crystal & space group & functional & remark & result \\
\hline
CuCo3Al2 & P4/mmm & r²SCAN & doubtful: it relaxed to a cell whose proportions differ from the given one's by over 8% & near-Fermi-level density of states (DOS, window half-width ≈ 0.2 eV) 0.367 states/eV per atom; spin polarisation near the Fermi level -8.96 %; Hill shear modulus 95.00 GPa; Young's modulus (Voigt–Reuss–Hill average) 238.5 GPa; stiffness matrix element C11 287.4 GPa; stiffness matrix element C12 88.64 GPa \\
LiNbFeSn & F-43m & PET-OMat-S (machine-learned potential) & - & Hill shear modulus 71.01 GPa; Young's modulus (Voigt–Reuss–Hill average) 181.9 GPa; stiffness matrix element C11 234.0 GPa; stiffness matrix element C12 90.89 GPa; stiffness matrix element C44 70.64 GPa; Poisson's ratio (Voigt–Reuss–Hill average) 0.281 \\